compound; space group; theory; elastic constant C44 [GPa]; Poisson's ratio (Hill); longitudinal wave velocity of the polycrystalline aggregate [km s⁻¹]; speed of sound (shear waves, polycrystal) [km s⁻¹]; elastic Debye temperature θ_D [K]
TaW5CN5; P3m1, No. 156; PET-OMAD-S (machine-learned potential); 39.23; 0.448; 4.471; 1.374; 213.4
Pd2Ga; P-62m, No. 189; PET-OMat-S (machine-learned potential); 59.24; 0.368; 4.378; 2.000; 271.5